Q: What does r²SCAN+rVV10 give for Bi$_{2}$NiBa (Cmcm, #63)?
A: The bulk modulus B is 55 GPa.

Q: What does r²SCAN shifted to the HSE06 gap give for PaEuSr$_{2}$O$_{6}$ (C2/m, #12)?
A: The n(589 nm) for E ⊥ bc is 1.88, the refractive index at 589 nm for light polarized along b is 1.91 and the refractive index along the c axis at 589 nm is 1.93.

Task: estimate the DFT (r2SCAN) result for AgLa$_{3}$ (P4/mmm, #123).
Answer: unscreened free-carrier plasma energy ħω_p 4.32 eV, unscreened plasma energy (minimum over polarisation directions) 4.13 eV, energy of the lowest-lying plasmon 9.95 eV, −ε′/ε″ (633 nm) 0.68, solar absorptance of an opaque sample 30 % and daylight transmission at 10 nm thickness 26 %

Q: What does hybrid DFT (HSE06) give for CaOBr$_{2}$ (Cm, #8)?
A: The calculated E$_{g}$ (direct) is 3.81 eV and the calculated band gap including spin-orbit coupling is 3.44 eV.